First-principles data

monoclinic zirconium(IV) oxide, Co substitutional on Zr (CoZr), charge -1, spin 2, about C1 symmetry, nucleus: Co with 5 O at 1.89 to 2.30 Å, part of the defect and with the most spin by r2SCAN on HSE06 geometries (remark: not checked against measurements) => quadrupole coupling eQVzz/h of ⁵⁹Co 156 MHz
diamond cubic Si [Fd-3m], Sn on Si's site next to interstitial Co, charge +1, spin 1, about C2v symmetry, nucleus: Co with 9 Si at 2.40 to 2.77 Å and 1 Sn at 2.85 Å, part of the defect and with the most spin by r2SCAN on HSE06 geometries (remark: not checked against measurements) => quadrupole coupling eQVzz/h of ⁵⁹Co -13.1 MHz
β-carborundum, Co substitutional on Si (CoSi), 3C polytype, charge 0, spin 1/2, about Cs symmetry, nucleus: Co with 4 C at 1.93 to 1.94 Å, part of the defect and with the most spin by DD-PBE0 on HSE06 geometries (remark: not checked against measurements) => quadrupole coupling eQVzz/h of ⁵⁹Co -102 MHz
tetragonal strontium titanium trioxide, Co substitutional on Ti (CoTi), charge -1, spin 2, about C1 symmetry, nucleus: Co with 6 O at 1.85 to 2.03 Å, part of the defect and with the most spin by PBEsol on HSE06 geometries (remark: not checked against measurements; the ground state is unsure; some of the distortion may be the host's own) => quadrupole coupling eQVzz/h of ⁵⁹Co 136 MHz